Computed values

r2SCAN molecular dynamics predicts that the recoil ejection of Ti from the surface of bare C54-TiSi2(001) (kick along the outward normal to the Ti atom, which has 2 Ti-Ti and 8 Ti-Si bonds to the surface and lies 0.07 Å below the highest atom, 1.57 nm² cell at 0 K, one trajectory after a recoil of 7.239 eV) has a rise of the Ti (at 103.02 fs) of 3.51 Å and a rise of the Ti (at 130.84 fs) of 4.01 Å.
r2SCAN molecular dynamics predicts that the recoil ejection of Ti from the surface of initially clean TiN(100) surface with O added to a coverage of 11.2 × 10¹⁴ cm⁻² (kick along the outward normal to the Ti atom, which has 1 Ti-N and 4 Ti-O bonds to the surface and lies 0.42 Å below the highest atom, 0.71 nm² cell at 0 K, one trajectory after a recoil of 23.52 eV) has a rise of the Ti (at 53.42 fs) of 3.55 Å, a rise of the Ti (at 66.7 fs) of 4.07 Å, a rise of the Ti (at 81.44 fs) of 4.58 Å, a rise of the Ti (at 94.71 fs) of 5.01 Å and a rise of the Ti (at 111.42 fs) of 5.52 Å.